Simulation summary

Task: estimate the r2SCAN result for Co substituting for Fe in FeAlGe (space group P42/mmc) (1 in 8).
Answer: lattice parameter a 4.019 Å, length of lattice vector c 5.353 Å, mean dopant–neighbour distance over the 10 closest atoms 2.467 Å and relative change in volume per atom -0.019 %

Q: What does r2SCAN+rVV10 give for O substituting for F (site 3 of 5) in HPb2PF10 (space group P-1) (10% O)?
A: The lattice parameter a is 4.342 Å, the lattice parameter b is 4.785 Å, the mean dopant–neighbour distance over the 3 closest atoms is 2.355 Å and the relative change in volume per atom is -1.827 %.

Task: estimate the PBEsol result for Ag2HgGeTe3S (space group P1).
Answer: excess enthalpy over a mechanical mixture of I-4 Ag2HgGeTe4 and I-4 Ag2HgGeS4 13.64 meV per atom

Q: What does PBEsol give for a neutral Sb vacancy (next to 1 Al and 3 Ga) in Ga4Al2P3Sb3 (space group Pm) (24-atom cell, from the pure elements) (remark: doubtful)?
A: The defect formation energy is 2.46 eV.

Q: What does r2SCAN give for a Co-on-Pd substitution (next to 4 Cr and 8 Pd) in CrPd6Ga (space group #123) (1 in 24)?
A: The DOS near E_F (about ±0.4 eV) is 0.841 states/eV per atom, the electron spin polarization in an energy window around E_F is 33.65 %, the net spin magnetisation per cell is 14.89 μ_B and the highest spin moment of any atom is 3.248 μ_B.

Q: What does EAM (force field) give for Co4Cu3PtNi6 (space group #1)?
A: The transverse sound velocity v_t of the polycrystalline aggregate is 2.649 km/s and the Debye temperature from elastic constants is 394.1 K.

Q: What does PET-OMat-S (machine-learned potential) give for Rh5Ni4 (space group #139)?
A: The single-crystal elastic constant C44 is 141.0 GPa, the ν (Hill average) is 0.295, the longitudinal wave speed c_L in a polycrystal is 5.625 km/s, the transverse sound velocity v_t of the polycrystalline aggregate is 3.034 km/s and the Debye temperature from elastic constants is 431.8 K.

Task: estimate the r2SCAN result for a Hf-on-Zr substitution (3-fold site) in Zr3AlC2 MAX phase (space group #194) (1 in 24).
Answer: lattice parameter a 3.333 Å, length of lattice vector c 19.92 Å, mean dopant–neighbour distance over the 3 closest atoms 2.231 Å and relative change in volume per atom -0.207 %